Simulation summary

LaY4 in I4/m by PBEsol → lowest optical phonon at the zone centre (negative if imaginary) 72.19 cm⁻¹, resistivity from phonons at 300 K (in the basal plane) 99.52 μΩ cm, resistivity from phonons at 300 K (along c) 59.49 μΩ cm, electron-phonon coupling constant λ 0.717, electrons' mean free path at 300 K 1.848 nm
AlGa2NAs2 in Imm2, +2.25% uniaxial strain along [100] by GAM → lowest optical phonon at the zone centre (negative if imaginary) 82.06 cm⁻¹